La3 Pt4 Sb4 [No. 71]
functional: r2SCAN
reflectance at 450 nm: 42 %
reflectance at 550 nm: 43 %
reflectance at 633 nm: 46 %
reflectance at 650 nm: 46 %

SrMgPd [P4/nmm]
functional: r2SCAN
real relative permittivity (n² − k²) at 633 nm: -9.8
imaginary part of the relative permittivity at 633 nm: 8.9